[MACE-MPA-0 (machine-learned potential)] ZrTiO4 (space group P21/m): mean atomic volume = 12.2 Å^3/atom
[PBE] ScBa2NbO6 (space group P4/mmm, tetragonal), biaxially strained by +1.5% in the (001) plane: mean atomic volume = 14.6 Å^3/atom